{"compound": "Cu2CoSiO5", "space_group": "C2/c", "method": "r2SCAN+U", "bulk modulus [GPa]": 133}
{"compound": "cubic Ag6MnTaSe8", "space_group": "F-43m, no. 216", "method": "DFT-r2SCAN", "bulk modulus [GPa]": 21}